Calculated properties

| Compound | Functional | Electronic contribution to the dielectric constant from r2SCAN | experimental value |
|---|---|---|---|
| tetragonal AgInSe2 | r2SCAN | 8.45 | electronic permittivity = 7.2 (chalcopyrite) |